Calculated properties

Task: estimate the LAK on r2SCAN geometries result for an O atom (bonded to 1 In and 2 Zn; 3.75 Å from the defect) at an O vacancy (charge +2; the missing O was bonded to 1 In and 3 Zn; nearest metals In at 2.2 Å, Zn at 2.3 Å, Zn at 2.4 Å, Zn at 2.5 Å and Ga at 3.6 Å) in low-density a-InGaZnO$_{4}$ model with ρ = 5.24 g·cm⁻³ (remark: such values missed their lab check; a learned potential made the glass; includes a lasting rearrangement of the glass; the sign means little, as η is near 1).
Answer: quadrupole coupling C_Q of ¹⁷O 3.83 MHz

Task: estimate the HSE06 on r2SCAN geometries result for an O atom (bonded to 3 In and 1 Zn; 3.42 Å from the defect) at an O vacancy holding one H (charge +1; as H on metal; the missing O was bonded to 4 In; nearest metals In at 2.0 Å, In at 2.3 Å, In at 2.5 Å, In at 2.7 Å and In at 3.6 Å) in amorphous 2:1:1 indium-gallium-zinc oxide (remark: such values missed their lab check; a learned potential made the glass).
Answer: quadrupole coupling C_Q of ¹⁷O -4.12 MHz